| crystal | space group | functional | volume [Å³/atom] |
|---|---|---|---|
| ordered Sc$_{0.5}$Ga$_{0.5}$N | Pmc2$_{1}$ | hybrid DFT (HSE06) | 12.8 |